gaseous VCpF⁺, triplet, cation of: (cyclopentadienyl)fluorovanadium; ωB97X-D3(BJ); centre-to-ligand V–C distance 2.219 Å; distance between the vanadium and fluorine atoms 1.711 Å; Cp(centroid)–V–F angle 180 °